DFT results

Calculations on an O atom (bonded to 3 In and 1 Zn; 3.31 Å from the defect) at an O vacancy holding two H (charge +2; as one H on metal and a hydroxyl; the missing O was bonded to 1 In, 1 Ga and 1 Zn; nearest metals Ga at 1.6 Å, Zn at 2.0 Å, Zn at 3.0 Å, In at 3.0 Å and In at 3.6 Å) in low-density amorphous InGaZnO₄ (5.24 g/cm³) with HSE06 on r²SCAN geometries (remark: such values missed their lab check; a learned potential made the glass) yield a quadrupole coupling C_Q of ¹⁷O of 2.60 MHz.